Computed values

| compound | symmetry | theory | remark | result |
|---|---|---|---|---|
| Ca2VO3(AsO4) | Cm | r²SCAN | - | largest longitudinal e 0.26 C/m²; largest longitudinal d 1.8 pC/N; largest shear d 3.2 pC/N; size of hydrostatic d 0.8 pC/N; largest longitudinal g 24.2 mV m/N; largest thickness coupling k2 0.5 % |
| VFeSb | F-43m, No. 216 | r²SCAN | may be too low, without LO-TO splitting | highest phonon frequency 301 cm-1 |